{"compound": "marcasite-type OsSb₂", "system": "temperature: 300, grain: 50", "method": "DFT (r2SCAN)", "four-phonon scattering fraction for heat-carrying modes at room temperature from the Boltzmann transport equation with r2SCAN [%]": 6, "Λ50 at room temperature (phonon BTE, r2SCAN) [nm]": 62.3, "κL/κL,bulk for a grain size of 50 nm (r2SCAN, 300 K) [%]": 41}
{"compound": "cubic Tl₃VS₄", "space_group": "I4̄3m, #217", "method": "r2SCAN+rVV10", "theoretical density [g cm⁻³]": 6.23, "signed distance to the hull of all other phases (positive above) [meV per atom]": -82, "cohesive energy per atom [eV per atom]": 3.76, "experimental value": "density = 6.22 g/cm³ (cubic, single crystal, 298 K)"}
{"compound": "rhombohedral RbNbO₃", "space_group": "R3m, #160", "method": "hybrid DFT (HSE06)", "calculated band-gap energy [eV]": 4.2}
{"compound": "Na3F5", "space_group": "P-3m1", "method": "hybrid DFT (HSE06)", "calculated smallest direct gap [eV]": 4.32}
{"compound": "orthorhombic YSn₂", "space_group": "Cmcm, #63", "method": "isotropic Eliashberg theory in r2SCAN", "superconducting transition temperature from isotropic Eliashberg theory [K]": 0.3}
{"compound": "trigonal KAgSc₂O₄", "space_group": "P3̄m1, #164", "method": "the Bethe-Salpeter equation (on r2SCAN's bands)", "Eb^BSE (lowest singlet exciton) [eV]": 0.554, "energy of the first bright exciton relative to the lowest singlet exciton [meV]": 0.000, "first bright exciton's total oscillator strength [per nm³]": 6.61, "lowest bright exciton oscillator strength for optimally polarised light [per nm³]": 9.9, "energy of the lowest singlet exciton relative to the lowest triplet [meV]": 83.3}
{"compound": "monoclinic ScCr₃Se₄S₂", "space_group": "C2/m, #12", "method": "r2SCAN+rVV10", "theoretical density [g cm⁻³]": 4.81, "cohesive energy per atom [eV per atom]": 4.37}
{"compound": "tetragonal SrS₂", "space_group": "I4/mcm, #140", "method": "hybrid DFT (HSE06)", "V/N [A^3/atom]": 24}
{"compound": "PbFCl-type BiOBr", "method": "r2SCAN+rVV10", "frequency of the lowest Γ-point optical mode [cm-1]": 62, "wavenumber of the highest vibrational mode at the Brillouin zone center with TO–LO splitting [cm-1]": 526, "lowest principal static relative permittivity": 9.00}
{"compound": "rhombohedral Th₂GeTe", "space_group": "R3̄m, #166", "method": "DFT (r2SCAN)", "r2SCAN square-wire resistivity ρ (w = 8 nm, T = 300 K) [uOhm cm]": 46.1}
{"compound": "cubic CCl₄", "space_group": "P4̄3m, #215", "method": "optB86b-vdW", "magnetization M [μB/atom]": 0.0}
{"compound": "Li2PbSnS4", "space_group": "I-42m", "method": "G0W0 with spin-orbit coupling", "calculated band-gap energy [eV]": 2.5}
{"compound": "GaTeI", "space_group": "Pnnm", "method": "optB86b-vdW", "magnetization M [μB/atom]": 0.0}
{"compound": "KN3", "space_group": "P4/mmm", "method": "r2SCAN, of the electrons alone, at long wavelengths", "RI": 1.536, "linear birefringence": 0.392, "experimental value": "KN3 (I4/mcm): size of the birefringence = 0.14 (at 589 nm, approximate value)"}
{"compound": "tetragonal NaMnSb", "space_group": "P4/nmm, #129", "method": "r2SCANh", "Eg (r2SCANh) [eV]": 1.42, "difference between the direct and fundamental band gaps (r2SCANh) [eV]": 0.43}
{"compound": "rhombohedral HfTaCN", "space_group": "R3m, #160", "method": "DFT (r2SCAN)", "V/N [A^3/atom]": 11}
{"compound": "K4UO5", "space_group": "P4/n", "system": "temperature: 300", "method": "Boltzmann equation in PET-OMat, on a structure that the potential relaxed and DFT didn't", "direction-averaged lattice thermal conductivity at room temperature from the phonon BTE with a machine-learning interatomic potential [W/(m·K)]": 2.28, "lattice contribution to the thermal conductivity at room temperature, maximum over all directions (Boltzmann transport, machine-learnt potential) [W/(m·K)]": 2.43, "Boltzmann-transport lattice thermal conductivity κl along the poorest-conducting direction at room temperature from a machine-learned force field [W/(m·K)]": 1.99, "anisotropy factor κ_lat(max)/κ_lat(min) at room temperature from the BTE with MLIP force constants": 1.22, "directionally averaged lattice thermal conductivity κL of the isotopically pure crystal at room temperature from the phonon BTE with an ML potential [W/(m·K)]": 2.28, "mean relative phonon linewidth at room temperature (BTE, machine-learning potential) [%]": 5.2}
{"compound": "cubic Li₂PtGa", "space_group": "F4̄3m, #216", "method": "DFT (r2SCAN)", "avg. imaginary dielectric constant from band-to-band transitions (800–2500 nm)": 24.1, "volume-normalized absorption cross-section of a small spherical particle in water, averaged over λ = 700–1350 nm [μm² per μm³]": 2.2, "volume-normalized absorption cross-section of a small spherical particle in water, averaged over λ = 400–700 nm [μm² per μm³]": 34.0}
{"compound": "tetragonal BaPtSi₃", "space_group": "I4mm, #107", "method": "linear response in PBEsol", "dimensionless e-ph coupling constant": 0.46, "experimental value": "electron–phonon coupling constant = 0.5 (BaNiSn3 type, by McMillan's formula, assuming mu* = 0.13)"}
{"compound": "tetragonal Li₂Pt₂B", "space_group": "P4/mbm, #127", "method": "DFT (r2SCAN)", "magnetization M [μB/atom]": 0.0}
{"compound": "Pt2TeSe", "space_group": "R3m", "method": "r2SCAN+rVV10", "formation energy per atom [eV per atom]": -0.3}
{"compound": "Rb(AsF3)(BF4)", "space_group": "P213", "method": "hybrid DFT (HSE06)", "calculated smallest direct gap [eV]": 8.12}
{"compound": "tetragonal Be₃PdS₄", "space_group": "P4₂/mmc, #131", "method": "hybrid DFT (HSE06)", "calculated smallest direct gap [eV]": 2.86, "theoretical density [g cm⁻³]": 3.53, "signed distance to the hull of all other phases (positive above) [meV per atom]": 7}
{"compound": "rhombohedral Hg₂Pt₃O₈", "space_group": "R3̄m, #166", "system": "temperature: 300", "method": "Boltzmann equation in PET-MAD, on a structure that the potential relaxed and DFT didn't", "proportion of lattice thermal conductivity due to interband phonon tunnelling at room temperature (Boltzmann transport, machine-learned interatomic potential) [%]": 4, "4ph share of the total scattering rate of heat-carrying phonons at room temperature (phonon BTE with an ML potential) [%]": 6, "mean free path above which phonons carry half of the heat at room temperature (Boltzmann transport, machine-learned potential) [nm]": 24.7}